* h-boron nitride, complex of a N-site vacancy and H at an interstitial site, at the measured lattice, charge +1, spin 1/2, about Cs symmetry, nucleus: B with 1 H at 1.22 Å and 2 N at 1.42 Å, 2.77 Å from the atom with the most spin: r2SCAN on HSE06 geometries (remark: this charge is never the stable one) quadrupole coupling eQVzz/h of ¹¹B 4.11 MHz, net spin on the atom (in its Voronoi cell) 0.058 electrons